Task: estimate the MACE-MPA-0 (machine-learned potential) result for zirconia in C2/m, monoclinic.
Answer: energy relative to the P3121 phase -274.6 meV atom⁻¹